Calculated properties

Within SG4, a neutral Ag-on-Ca antisite in CaLa4Ag5 in P4/mmm (40-atom supercell) is found to have a N(E) within ~0.4 eV of EF of 0.990 states/eV per atom.
Within DD-RSH-CAM, P substituting for O (site 3 of 4) in La3AlO6 in Cmc21 (1 in 24) (remark: doubtful) is found to have a calculated largest eigenvalue gap in the neighborhood of the Fermi level of 2.690 eV.
An Ir dopant on a Co site in Co2AlSi2 in P-3m1 (1 out of 18) was studied in r2SCAN, where its substitutional energy equals -0.1 eV.
Within HSE06, a Cd dopant on a Pd site in TaPd in P4/nmm (1 out of 16) is found to have a N(E) within ~0.4 eV of EF of 0.442 states/eV per atom.